Simulation summary

Calculations on Cs₂NaVO₄ (P2₁/m) with HSE06 yield a computed E_gap of 5.6 eV. Calculations on wurtz-stannite Ag₂HgGeS₄ (Pmn2₁) with HSE06 yield a computed E_gap of 1.4 eV. Calculations on BaCu2O2 (I41/amd) with PBE0 yield a computed E_gap of 3.3 eV. With HSE06, we obtain for LiPmTe2 (P3m1) (remark: 4f levels left out) a computed E_gap of 2.0 eV. With G0W0 with spin-orbit coupling, we obtain for Cd₂SnSiP₄ (I-4) a computed E_gap of 2.0 eV. Calculations on AgCuCdSnSe₄ (I-4) with HSE06 yield a computed E_gap of 0.6 eV. With r2SCAN0, we obtain for Sc2Ge2O7 (Fd-3m) a computed E_gap of 6.8 eV. Calculations on ZrTe₂O₈ (C2/c) with r2SCAN yield a computed E_gap of 2.0 eV. Calculations on CuMg₂AlTe₄ (I-42m) with HSE06 yield a computed E_gap of 2.5 eV. With GW (G0W0@HSE06), we obtain for Ca₂In₂SeS₄ (P-3m1) (start: HSE06) a computed E_gap of 1.8 eV. Calculations on In₃GaN₄ (Cm) with G0W0 with spin-orbit coupling yield a computed E_gap of 0.8 eV. With r2SCAN+rVV10, we obtain for LiBa4Bi3O11 (Amm2) a computed E_gap of 0.0 eV.